Calculated properties

[rev-vdW-DF2] bilayer of WSSe (Se-W-S from the bottom) on MoSSe (S-Mo-Se from the bottom) in AbA BaB stacking, stacking listed bottom to top, anions in uppercase, layers strained to a common in-plane lattice constant (remark: not checked against measurements): ΔV (top vacuum − bottom vacuum) = 59.5 mV, in-plane rigid-layer mode frequency = 19.0 cm⁻¹, LB mode frequency (rigid-layer approximation) = 31.2 cm⁻¹
[HSE06-D3(BJ) on r²SCAN+rVV10 geometries] 6-layer stack of InSe in AbbA BccB AbbA BccB AbbA BccB stacking, site order: bottom to top, uppercase = anion (remark: not checked against measurements): ΔV (top vacuum − bottom vacuum) = 0.4 mV, out-of-plane dipole moment per unit area P_2D (positive upward) = 0.004 pC/m
[HSE06-D3(BJ) on r²SCAN+rVV10 geometries] AbbA CaB-stacked parallel CdBr2-on-InSe heterobilayer, stacking listed bottom to top, anions in uppercase, layers strained to a common in-plane lattice constant (remark: not checked against measurements): ΔV (top vacuum − bottom vacuum) = 64.2 mV
[HSE06-D3(BJ) on r²SCAN+rVV10 geometries] 5-layer stack of BN in Ab Ca Ab Ca Ab stacking, site order: bottom to top, uppercase = anion (remark: not checked against measurements): ΔV (top vacuum − bottom vacuum) = 0.0 mV, out-of-plane dipole moment per unit area P_2D (positive upward) = 0.000 pC/m
[rev-vdW-DF2] AbA-BcB-stacked bilayer of Janus WSSe (S-W-Se, bottom to top) on WSe2, stacking listed bottom to top, anions in uppercase, layers strained to a common in-plane lattice constant (remark: not checked against measurements): ΔV (top vacuum − bottom vacuum) = 564.3 mV, in-plane rigid-layer mode frequency = 16.8 cm⁻¹, LB mode frequency (rigid-layer approximation) = 27.0 cm⁻¹
[HSE06-D3(BJ) on r²SCAN+rVV10 geometries] 5-layer stack of MoS2 in AbA BcB CbC AcA CbC stacking, site order: bottom to top, uppercase = anion (remark: not checked against measurements): ΔV (top vacuum − bottom vacuum) = -49.8 mV, out-of-plane dipole moment per unit area P_2D (positive upward) = -0.441 pC/m
[HSE06-D3(BJ) on r²SCAN+rVV10 geometries] multilayer WS2 (layers: 5, stacking: AbA CaC AcA CbC BcB), site order: bottom to top, uppercase = anion (remark: not checked against measurements): ΔV (top vacuum − bottom vacuum) = -1.2 mV, out-of-plane dipole moment per unit area P_2D (positive upward) = -0.011 pC/m
[rev-vdW-DF2] an antiparallel bilayer of ZrSe2 in AbC AcB stacking, at -4% biaxial strain, sites lettered from the bottom, anions in capitals (remark: not checked against measurements; rough, as the gap is nearly or fully closed): ΔV (top vacuum − bottom vacuum) = 22.4 mV, in-plane rigid-layer mode frequency = 13.2 cm⁻¹, LB mode frequency (rigid-layer approximation) = 33.2 cm⁻¹, difference in mean electrostatic potential at the atomic sites (upper layer minus lower) = 2.0 mV
[HSE06-D3(BJ) on r²SCAN+rVV10 geometries] H-MoSTe on WSe2 (bilayer, AbA CaC, Te-Mo-S bottom to top), stacking listed bottom to top, anions in uppercase, layers strained to a common in-plane lattice constant (remark: not checked against measurements): ΔV (top vacuum − bottom vacuum) = -1502.6 mV
[rev-vdW-DF2] bilayer of α-In2Se3 (fourfold side down) in AbBcA AbBcA stacking, site order: bottom to top, uppercase = anion (remark: not checked against measurements; rough, as the gap is nearly or fully closed; a layer's own planes slip at some shifts, so it may keep its form only by symmetry): ΔV (top vacuum − bottom vacuum) = -1844.4 mV
[rev-vdW-DF2] a bilayer of MoSSe (S-Mo-Se from the bottom) in AbA AcA stacking, sites lettered from the bottom, anions in capitals (remark: not checked against measurements): ΔV (top vacuum − bottom vacuum) = 1423.7 mV
[HSE06-D3(BJ) on r²SCAN+rVV10 geometries] MoSSe/WSe2 van der Waals bilayer (AbA CbC, upper layer ordered S-Mo-Se from the interface), stacking listed bottom to top, anions in uppercase, layers strained to a common in-plane lattice constant (remark: not checked against measurements): ΔV (top vacuum − bottom vacuum) = 681.8 mV
[rev-vdW-DF2] 2L MoSe2 (3R, AbA/BcB), with -2% biaxial strain applied, stacking notation starts at the bottom, capitals mark anions (remark: not checked against measurements): ΔV (top vacuum − bottom vacuum) = -46.6 mV, in-plane rigid-layer mode frequency = 17.3 cm⁻¹, LB mode frequency (rigid-layer approximation) = 29.1 cm⁻¹, VB splitting at K (top two bands) = 51 meV, difference in mean electrostatic potential at the atomic sites (upper layer minus lower) = -43.6 mV
[rev-vdW-DF2] antiparallel bilayer of CdI2-type CaCl2 on InSe midway between AbbA BaC and AbbA CbA stacking, stacking listed bottom to top, anions in uppercase, layers strained to a common in-plane lattice constant (remark: not checked against measurements): ΔV (top vacuum − bottom vacuum) = 89.1 mV